Calculated properties

SrNi6C2 (#227) was studied in r2SCAN+rVV10, where its density equals 6.66 g/cm³, its energy above competing phases equals 91 meV/atom, its cohesive energy equals 5.20 eV/atom and its states at Fermi level equals 0.40 per eV per atom.

Within PBE, Li4YAl8 (#139) is found to have a density of 2.54 g/cm³, an energy above competing phases of 41 meV/atom, a cohesive energy of 3.14 eV/atom and a states at Fermi level of 0.31 per eV per atom.

NaHSO4 (#9) was studied in r2SCAN+rVV10, where its density equals 2.41 g/cm³, its energy above competing phases equals 9 meV/atom and its cohesive energy equals 4.21 eV/atom. As measured, NaHSO4 (P-1) has a density of 2.43 g/cm³ (298 K) and a cohesive energy of 651.4 kcal/mol (standard atomization enthalpy).

PbC6ClF (#1) was studied in r2SCAN+rVV10, where its density equals 4.40 g/cm³, its energy above competing phases equals 79 meV/atom, its cohesive energy equals 6.35 eV/atom and its states at Fermi level equals 0.00 per eV per atom.

vacancy-ordered double perovskite Cs2PdI6 was studied in r2SCAN, where its density equals 4.93 g/cm³, its energy above competing phases equals -18 meV/atom and its cohesive energy equals 2.38 eV/atom.

Within PBE, ScTi2NbZn2 (#123) is found to have a density of 5.78 g/cm³, an energy above competing phases of 22 meV/atom, a cohesive energy of 4.17 eV/atom and a states at Fermi level of 1.29 per eV per atom.

Ca3TeO6 (P21/c) was studied in r2SCAN, where its density equals 4.40 g/cm³, its energy above competing phases equals -72 meV/atom and its cohesive energy equals 5.17 eV/atom.

Within r2SCAN, TiTaFeB2 (#65) is found to have a density of 9.43 g/cm³, a cohesive energy of 6.66 eV/atom and a states at Fermi level of 0.454 per eV per atom.

Within r2SCAN, TaV2N3 (#187) is found to have a density of 9.64 g/cm³, an energy above competing phases of 67 meV/atom, a cohesive energy of 6.57 eV/atom and a states at Fermi level of 0.07 per eV per atom.

CaCoF6 (#225) was studied in r2SCAN+U, where its density equals 2.73 g/cm³ and its energy above competing phases equals 27 meV/atom.

Within r2SCAN, FeNiSi (#194) is found to have a density of 7.07 g/cm³, an energy above competing phases of 41 meV/atom, a cohesive energy of 5.01 eV/atom and a states at Fermi level of 0.49 per eV per atom.

LiPO3 (#15) was studied in r2SCAN, where its density equals 2.75 g/cm³, its energy above competing phases equals -64 meV/atom and its cohesive energy equals 5.15 eV/atom. Experimentally, LiPO3 (phase not stated) has a density of 2.461 g/cm³.

Within r2SCAN+rVV10, TlAuI3 (#14) is found to have a density of 7.08 g/cm³, an energy above competing phases of -26 meV/atom and a cohesive energy of 2.45 eV/atom.

Within r2SCAN, chalcopyrite BeSiAs2 is found to have a density of 4.10 g/cm³, an energy above competing phases of -118 meV/atom and a cohesive energy of 3.85 eV/atom.

Within r2SCAN, UNS (P4/nmm) is found to have a density of 9.92 g/cm³, an energy above competing phases of -39 meV/atom, a cohesive energy of 6.13 eV/atom and a states at Fermi level of 0.65 per eV per atom.

Pb3FeO4(OH) (#173) was studied in r2SCAN+U, where its density equals 8.55 g/cm³ and its energy above competing phases equals 141 meV/atom.

Within vdW-DF3-opt2, LaOBr (R-3m) is found to have a density of 5.41 g/cm³ and an energy above competing phases of 114 meV/atom. As measured, LaOBr (PbFCl type, P4/nmm) has a density of 6.11 g/cm³ (X-ray density from lattice constants, X-ray diffraction).

BaLa2Be3Si3 (#187) was studied in r2SCAN+rVV10, where its density equals 4.51 g/cm³, its energy above competing phases equals 71 meV/atom, its cohesive energy equals 4.59 eV/atom and its states at Fermi level equals 0.35 per eV per atom.

Within PBE, CsPbLuF6 (#15) is found to have a density of 6.08 g/cm³, an energy above competing phases of 45 meV/atom and a cohesive energy of 4.81 eV/atom.

Within r2SCAN+U, BaNiO2 (P21/m) is found to have a density of 5.74 g/cm³.

Within r2SCAN+U, Cr5F12 (#12) is found to have a density of 3.23 g/cm³ and an energy above competing phases of 63 meV/atom.

KCuF3 (Pm-3m) was studied in r2SCAN, where its density equals 4.12 g/cm³, its energy above competing phases equals 21 meV/atom and its cohesive energy equals 3.85 eV/atom.

Within r2SCAN, Co2PO4 (#122) is found to have a density of 4.54 g/cm³ and a cohesive energy of 5.02 eV/atom.

Within r2SCAN, Li3Zn2Sn4 (#194) is found to have a density of 5.34 g/cm³, a cohesive energy of 2.58 eV/atom and a states at Fermi level of 0.20 per eV per atom.

Hf5Be2P (I4/mcm) was studied in r2SCAN, where its density equals 11.36 g/cm³, its energy above competing phases equals 116 meV/atom, its cohesive energy equals 5.74 eV/atom and its states at Fermi level equals 0.83 per eV per atom.

Within r2SCAN, Y2Pt3Si (#2) (no spin) is found to have a density of 11.37 g/cm³, a cohesive energy of 6.25 eV/atom and a states at Fermi level of 0.417 per eV per atom.

Within r2SCAN, La2MgCu2 (#127) is found to have a density of 5.78 g/cm³, an energy above competing phases of -7 meV/atom, a cohesive energy of 3.65 eV/atom and a states at Fermi level of 0.92 per eV per atom.

Sr2AlOsO6 (#225) was studied in r2SCAN, where its density equals 7.04 g/cm³, its energy above competing phases equals -58 meV/atom and its cohesive energy equals 5.84 eV/atom.

Within r2SCAN, LuHfN2 (#166) is found to have a density of 12.90 g/cm³, a cohesive energy of 7.09 eV/atom and a states at Fermi level of 0.208 per eV per atom.

NbBr2Cl2 (#8) was studied in r2SCAN+D4, where its density equals 3.89 g/cm³.

Tl2CdF4 (C2/m) was studied in r2SCAN, where its density equals 7.50 g/cm³ and its cohesive energy equals 3.36 eV/atom.

Th2Mn2I (Cmcm) was studied in r2SCAN, where its density equals 8.53 g/cm³, its energy above competing phases equals 62 meV/atom, its cohesive energy equals 4.25 eV/atom and its states at Fermi level equals 0.63 per eV per atom.